Simulation summary

At the PBE+D3(BJ) level, BaSb2 (space group P21/m) shows an enthalpy of formation of -0.7 eV/atom.
According to DFT (r2SCAN), WNbMo₂ (space group P2/m, No. 10) has a mean density of states in a window of roughly ±0.2 eV centred on EF of 0.420 states/eV per atom and a Fermi velocity averaged over the Fermi surface of 7.961 10⁵ m/s.